## cation-ordered orthorhombic zinc titanium nitride, element: Zn
r2SCAN, harmonic results
softest optical mode frequency at the Γ point (r2SCAN, negative for an unstable mode): 124 cm⁻¹
highest zone-centre mode frequency from r²SCAN, neglecting LO–TO splitting: 770 cm⁻¹
lowest r2SCAN phonon frequency at zone-boundary points q = G/2 (negative if imaginary): 87 cm⁻¹
largest-magnitude imaginary frequency in the r2SCAN phonon spectrum (shown as negative, 0 if none): 0 cm⁻¹
maximum phonon frequency (r2SCAN): 821 cm⁻¹
phonon DOS centroid (r2SCAN): 389 cm⁻¹

## CdV2O4 (space group I4_1/a), temperature: 300
r2SCAN+U results
4ph share of the scattering rate of heat-carrying phonons (r2SCAN+U, 300 K): 4 %
thermal-conductivity-weighted median phonon mean free path Λ50 at 300 K (Boltzmann transport, r2SCAN with Hubbard U): 61.6 nm

## HfZr2Ta2O11 (space group C2)
r2SCAN results
average volume per atom: 14.1 Å^3/atom

## HoMg2S3 (space group P-3m1)
r2SCAN+rVV10 results
plasma energy (minimum over polarisation directions): 1.30 eV
ratio of the second-largest to the largest principal plasma energy: 1
integrated solar absorptance A_sol of an optically flat surface: 65 %
visible light transmittance of a film 10 nm thick: 84 %
−ε′/ε″ (1550 nm): 5.34
optical reflectivity at a wavelength of 1550 nm: 67 %

## ZnBe2S3 (space group Fdd2)
BSE on r2SCAN results
X-ray linear dichroism (XLD) at the sulfur K edge: 0.13 Mb
E_CBM − E_peak for the first S K-edge XANES peak (BSE): -1.7 eV

## Ga2Se5 (space group P2_12_12)
r2SCAN+rVV10 results
average volume per atom: 25.5 Å^3/atom

## CuGaTeS (space group Cc)
r2SCAN results
calculated lowest direct bandgap: 0.92 eV

## Mn17Fe13O40 (space group P-1)
r2SCAN+U results
formation enthalpy: -1.90 eV/atom

## Sc3PtAu2Si2Sb (space group Imm2)
r2SCAN results
net magnetic moment μ: 0.00 μ_B/atom

## ordered Cs0.5K3.5Br (space group R-3m)
r2SCAN results
formation enthalpy: -0.78 eV/atom

## MoC2 (space group P6_3/mmc)
r2SCAN+D4 results
average volume per atom: 9.5 Å^3/atom

## magnesium tetraphosphide (MgP4) (space group P2_1/c)
r2SCAN results
bulk modulus B: 64 GPa

## DyMgNi4 (space group F-43m)
r2SCAN, for the best-conducting or the mean polarisation results
remark: above a zero of ε1 at 0.43 eV that is too damped to count
lowest plasmon energy (best-conducting or mean polarization): 8.87 eV

## In2TiS5 (space group C2/m)
r2SCAN+rVV10 results
bulk modulus B: 44 GPa

## TiCoB (space group Cmcm)
r2SCAN results
crystal density: 6.13 g/cm3
cohesive energy Ec: 5.88 eV/atom
total density of states (TDOS) at EF: 0.353 per eV per atom

## Mg3SnGe2S6 (space group P-3m1)
HSE06+D3 results
calculated lowest direct bandgap: 0.74 eV
crystal density: 3.94 g/cm3
energy relative to competing phases: 107 meV/atom